First-principles data

Q: What does r²SCAN+D3(BJ) give for demicheleite-(I) (BiSI) [Pnma]?
A: The hole effective mass (harmonic mean over directions) is 1.008 m_0.

Q: What does BEEF-vdW give for MgCd₂SSe₂ [P3m1, trigonal] (remark: doubtful: the gap is so narrow that the bands may be inverted)?
A: The hole effective mass (harmonic mean over directions) is 0.593 m_0.

Q: What does PBEsol give for ordered AgCd₀.₅Zn₁.₅GaS₄ [P1, triclinic] (ε_[010] = +1.5%, uniaxial)?
A: The hole effective mass (harmonic mean over directions) is 0.425 m_0, the total energy per atom referenced to zero strain is 0.957 meV per atom and the uniaxial tensile stress (negative in compression) is 1.061 GPa.

Q: What does rev-vdW-DF2 give for ordered AuN₂Te₀.₅Se₀.₅ [P1̄, triclinic] (P1̄ configuration, 100% heteroatomic pairs) (remark: doubtful)?
A: The hole effective mass (harmonic mean over directions) is 0.692 m_0.

Q: What does r²SCAN give for MgAlAsSe [R3m, rhombohedral]?
A: The hole effective mass (harmonic mean over directions) is 0.304 m_0, the polycrystalline shear modulus in the Voigt-Reuss-Hill approximation is 28.19 GPa, the aggregate Young's modulus Y (VRH) is 73.34 GPa, the elastic constant C11 is 108.7 GPa and the elastic constant C12 is 40.69 GPa.

Task: estimate the PBEsol result for Li₂HgGeS₂Se₂ [Fmm2, orthorhombic] (remark: doubtful).
Answer: hole effective mass (harmonic mean over directions) 0.477 m_0

Task: estimate the HSE06+D3(BJ) result for C₁₆H₁₆N₂Se₄ [P1̄, triclinic] (remark: doubtful).
Answer: hole effective mass (harmonic mean over directions) 3.195 m_0

Task: estimate the r²SCAN+D3(BJ) result for C₁₀H₇F₂N₃O [P1̄, triclinic] (1 GPa) (remark: doubtful).
Answer: hole effective mass (harmonic mean over directions) 1.996 m_0